Calculated properties

DFT-r2SCAN predicts that TaMoSi<sub>2</sub>C<sub>4</sub> (space group P3m1) has an atomic volume of 11.8 Å³ per atom.
B1WC predicts that CdAl4Sb2As2Se (space group Pm) has a median photon energy hν for optical transitions of 4.786 eV.
DFT (LDA) gives a neutral oxygen-site vacancy (next to 2 Ta) in ordered KTa<sub>0.75</sub>Nb<sub>0.25</sub>O<sub>3</sub> (space group Im-3m) (40-atom cell) a net spin magnetic moment per cell of 0.001 μ_B and a highest spin magnetic moment among all atomic sites of 0.000 μ_B.
DFT-r2SCAN gives ordered ZrPtGe<sub>0.5</sub>Si<sub>0.5</sub> (space group R3m) a K<sub>0</sub> of 161 GPa.